RbLi2I2Br [Pmn21] / r²SCAN+rVV10, at 0 K, by one route / Psp: 16.9 μC cm⁻²
Rb6SnI8 [R-3] / r²SCAN+rVV10, at 0 K, by one route / Psp: 0 μC cm⁻²